Computed values

With ωB97M-V//r2SCAN+rVV10, we obtain for the ligand transfer F* + HCOOH → HCOO* + HF, which hands HCOO to a top Al atom (originally bonded to 4 F and 2 O) on a-AlOF (cell area 1.39 nm²) (remark: r2SCAN+rVV10 missed its lab check on barriers; a higher saddle may lie on the way; one site of one small amorphous model; other bonds change too; the barrier may be largely the molecule's release from another site; the product has a lower form; the starting site has a lower form) an overall barrier including desorption (largest rise from any state to a later one) of 3.27 eV.
Calculations on the reaction F* + SiMe3* → SiMe3F (ligand's removal by a reducing agent's fragment; following SiMe3F → SiMe3* + F*; the grafted Si is bonded to three W of the surface) on bare W(110) facet (surface supercell of 1.13 nm²) with r2SCAN+rVV10 (remark: not checked against measurements; a higher saddle may lie on the way; other bonds change too) yield an overall energy barrier including desorption (largest rise from any state to a later one) of 1.40 eV.
With HSE06-D3(BJ)//r2SCAN+rVV10, we obtain for the reaction O-H* + ZrCp(NMe2)3 → O-Zr(C5H5)(NMe2)2* + HNMe2 (first ligand exchange) on hydroxyl-covered β-Ga2O3(010) surface bearing 5.8 terminal and 5.8 bridging OH groups nm⁻² (surface supercell of 1.37 nm²) (remark: r2SCAN+rVV10 missed its lab check on barriers; a barrierless path may exist; a lower path may exist; the path ends above the lowest product, and the step's own rise may be far lower) an overall energy barrier including desorption (largest rise from any state to a later one) of 0.27 eV.
With rev-vdW-DF2//r2SCAN+rVV10, we obtain for the reaction O-H* + Ta(NtBu)(NEt2)3 → O-Ta(NtBu)(NEt2)2* + HNEt2 (first ligand exchange) on hydroxylated monoclinic-phase ZrO2 (001), bridging OH site density 7.5 per nm² (surface supercell of 1.07 nm²) (remark: r2SCAN+rVV10 missed its lab check on barriers; a lower path may exist; the path ends above the lowest product, and the step's own rise may be far lower) an overall energy barrier including desorption (largest rise from any state to a later one) of 0.68 eV.
Calculations on outward F diffusion at the Ni-terminated (100) facet of δ-Ni2Si (in the b < a < c setting, F surface density 1.9 atoms/nm², from the most stable site in the top 2.15 Å to the most stable adsorbed site) with RPBE on rescaled rev-vdW-DF2 geometries (remark: not checked against measurements; the saddle leads to a state with a displaced host atom) yield an overall energy barrier without zero-point correction of 0.29 eV.
Calculations on H out-diffusion at the (0001) face of ferromagnetic cobalt (5 H adatoms per cell (10.5 nm⁻²), the most weakly bound one resurfacing from its preferred site at most 2.15 Å deep to its preferred surface site while the rest remain adsorbed) with rev-vdW-DF2 (remark: not checked against measurements) yield an overall energy barrier without zero-point correction of 0.18 eV, a zero-point energy (ZPE) contribution to the activation barrier of 0.03 eV and an attempt frequency at 300 °C of 9.4e+12 s⁻¹.
With r2SCAN+rVV10, we obtain for the reaction O-H* + CrCp2 → O-Cr(C5H5)* + CpH (first ligand exchange) on α-cristobalite SiO2(101) terminated by 4.9 non-geminal single silanol groups per nm² (surface supercell of 1.63 nm²) (remark: this method missed its lab check on barriers; a spin crossing wasn't calculated; the path ends above the lowest product, and the step's own rise may be far lower) an overall energy barrier including desorption (largest rise from any state to a later one) of 1.51 eV.
Calculations on the reaction O-H* + Ta(NMe2)5 → O-Ta(NMe2)4* + HNMe2 (first ligand exchange) on hydroxylated wurtzite ZnO(0001) with 5.6×10¹⁴ cm⁻² bridging OH groups (surface supercell of 1.08 nm²) with rev-vdW-DF2//r2SCAN+rVV10 (remark: r2SCAN+rVV10 missed its lab check on barriers; the path ends above the lowest product, and the step's own rise may be far lower; the polar slab has an unscreened field) yield an overall energy barrier including desorption (largest rise from any state to a later one) of 0.90 eV.
Calculations on the ligand transfer F* + AlCl(CH3)2 → CH3* + AlFCl(CH3), which hands CH3 to the added Zr atom (originally bonded to 6 F) on (100) surface of β-ZrF4 with one ZrF4 unit added (cell area 1.54 nm²) with ωB97M-V//r2SCAN+rVV10 (remark: r2SCAN+rVV10 missed its lab check on barriers; a higher saddle may lie on the way; a lower path may exist; a surface atom is also pulled from its site; the product has a lower form) yield an overall barrier including desorption (largest rise from any state to a later one) of 3.09 eV.
Calculations on the ligand transfer Cl* + Zn(C2H5)2 → C2H5* + ZnCl(C2H5), which hands C2H5 to a top Cu atom (originally bonded to 3 Cl) on CuCl(110) (1.60 nm² cell) with RPBE//r2SCAN+rVV10 (remark: r2SCAN+rVV10 missed its lab check on barriers; other bonds change too; the product has a lower form; the saddle may be that of another motion; the whole slab distorted, so it may not be the real surface) yield an overall barrier including desorption (largest rise from any state to a later one) of 1.10 eV.
Calculations on F migration toward the Si-terminated (110) face of Mo3Si from below (most weakly bound atom of a 10.3 atoms/nm² F adlayer (7 per cell), the rest remaining adsorbed, from its most stable site at a depth of 2.15–4.3 Å to its most stable subsurface site within 2.15 Å of the surface) with BEEF-vdW on rescaled rev-vdW-DF2 geometries (remark: not checked against measurements) yield an overall energy barrier without zero-point correction of 0.25 eV.
Calculations on the etch step *In + *OH + HF(g) + H2O(g) → *In-F + H2O(g) + H2O(g) (HF turning OH into H2O, with H2O as the proton's relay) on hydroxylated bixbyite In2O3(111) with 3.4 bridging OH per nm² (in-plane cell area of 1.78 nm²) with rev-vdW-DF2//r2SCAN+rVV10 (remark: not checked against measurements; a higher saddle may lie on the way; includes a rearrangement after desorption; no saddle was found; the barrier from the intact adsorbed state is unknown) yield an overall energy barrier (largest increase from any state to a subsequent one, including desorption) of 1.65 eV.
With r2SCAN+rVV10, we obtain for the etch step *OH + *OH → *O + H2O(g) (H2O forming from OH and a neighbouring OH; once the site has reacted with 2 HBr) on RuO2(110) at zero adsorbate coverage (cell area 1.18 nm²) (remark: not checked against measurements; a better way to the gas may need less; r2SCAN+rVV10's magnetism here may be an artefact; the initial surface may have a lower form) an overall barrier including desorption (largest rise from any state to a later one) of 3.14 eV.
With rev-vdW-DF2//r2SCAN+rVV10, we obtain for the ligand transfer F* + AlCl(CH3)2 → CH3* + AlFCl(CH3), which hands CH3 to a top La atom (originally bonded to 9 F; already with 1 CH3 in place of as many F) on LaF3(0001) surface (cell area 1.33 nm²) (remark: r2SCAN+rVV10 missed its lab check on barriers; a higher saddle may lie on the way; a lower path may exist; the ligand ends on another atom) an overall barrier including desorption (largest rise from any state to a later one) of 2.53 eV.
With ωB97M-V//r2SCAN+rVV10, we obtain for the ligand transfer F* + SiHCl(CH3)2 → Cl* + SiHF(CH3)2, which hands Cl to a top Hf atom (originally bonded to 5 F and 1 O) on amorphous HfO2 with 6.7 F per nm² (1.19 nm² cell) (remark: r2SCAN+rVV10 missed its lab check on barriers; a higher saddle may lie on the way; a more strongly bound state lies off this path; one patch of a glass that a learned potential made; the barrier may be largely the molecule's release from another site; the surface is metastable, as it has a lower form) an overall barrier including desorption (largest rise from any state to a later one) of 1.07 eV.
With r2SCAN+rVV10 on rescaled rev-vdW-DF2 geometries, we obtain for outward diffusion of F at the Co/Si-terminated CoSi(100) surface (the most weakly bound atom of an adsorbed layer of 5.1 F atoms/nm² (4 per cell), with the others left on the surface, from its most stable site up to 2.15 Å deep to that on the surface) (remark: not checked against measurements; the slab may have a lower magnetic state; the saddle leads to a state with another adatom moved) an overall energy barrier without zero-point correction of 0.08 eV.
Calculations on migration of atomic nitrogen out toward the stepped (10-15) face of ruthenium (most weakly bound atom of a 9.9 atoms/nm² N adlayer (10 per cell), the rest remaining adsorbed, from its most stable site at a depth of 2.15–4.3 Å to its most stable subsurface site within 2.15 Å of the surface) with BEEF-vdW on rescaled rev-vdW-DF2 geometries (remark: not checked against measurements) yield an overall energy barrier without zero-point correction of 0.94 eV.
Calculations on the reaction P(SiH3)3(g) + Cl* → P(SiH3)2* + SiH3Cl(g) (exchange with a surface group; the two bonds swap partners) at a surface Si atom on chlorine-terminated Si(001)-2×1 surface (simulation cell of area 2.36 nm²) with r2SCAN+rVV10 (remark: not checked against measurements; includes a rearrangement after desorption) yield an overall energy barrier including desorption (largest rise from any state to a subsequent one) of 1.36 eV.
With rev-vdW-DF2//r2SCAN+rVV10, we obtain for the reaction B2H6(g) → BH3* + BH3(g) (dissociative adsorption; one BH3 stays on the Si atom) at the two atoms of one dimer (bare Si and bare Ge) on Si(001)-(2×1) with all other surface sites capped by H (surface supercell of 2.36 nm²) (remark: r2SCAN+rVV10 missed its lab check on barriers; a lower path may exist; no saddle was found; the path ends above the lowest product, and the step's own rise may be far lower) an overall energy barrier including desorption (largest rise from any state to a later one) of 1.08 eV.
Calculations on the reaction H* + H* → H2(g) (recombinative desorption) at neighbouring atoms of two dimers in one row (Ge-H and Ge-H) on H-covered Ge(001)-2×1, strained by −1.5% in its plane (2.48 nm² cell) with HSE06-D3(BJ)//r2SCAN+rVV10 with a ωB97M-V cluster correction (remark: r2SCAN+rVV10 missed its lab check on barriers) yield an overall energy barrier including desorption (largest rise from any state to a later one) of 1.79 eV.
With r2SCAN+rVV10 on rescaled rev-vdW-DF2 geometries, we obtain for inward migration of fluorine at the Al/Co-terminated (110) surface of CoAl (the most weakly bound atom of an adsorbed layer of 10.3 F atoms/nm² (7 per cell), with the others left on the surface, from its most stable site on the surface to that 2.15 to 4.3 Å deep) (remark: not checked against measurements; the slab may have a lower magnetic state; magnetic, but relaxed without spin; metastable, as a structure with another adatom moved lies lower; the saddle leads to a state with another adatom moved) an overall energy barrier without zero-point correction of 4.41 eV.
With HSE06-D3(BJ)//r2SCAN+rVV10, we obtain for the etch step *OH + *OH → *O + H2O(g) (H2O forming from OH and a neighbouring OH; once the site has reacted with 2 HCl) on rutile-structured GeO2 (110) surface without adsorbates (in-plane cell area of 1.07 nm²) (remark: not checked against measurements; a better way to the gas may need less; sensitive to the slab's thickness; the initial surface may have a lower form) an overall energy barrier (largest increase from any state to a subsequent one, including desorption) of 3.24 eV.
Calculations on outward B diffusion at Mo(111) (1.9 B nm⁻², initial state: lowest-energy site 2.15–4.3 Å deep, final state: lowest-energy site ≤ 2.15 Å deep) with RPBE on rescaled rev-vdW-DF2 geometries (remark: not checked against measurements) yield an overall energy barrier without zero-point correction of 1.50 eV.
With rev-vdW-DF2//r2SCAN+rVV10, we obtain for the etch step *PH2 + *PH → *P + PH3(g) (PH3 forming from PH2 and a neighbouring PH; once the site has reacted with 3 HBr) on InP(110) at zero adsorbate coverage (cell area 1.47 nm²) (remark: not checked against measurements; a better way to the gas may need less; a higher saddle may lie on the way; other bonds change too; the initial surface may have a lower form; the reference surface relaxed to a lower form; the saddle covers only a later part of the step) an overall barrier including desorption (largest rise from any state to a later one) of 1.51 eV.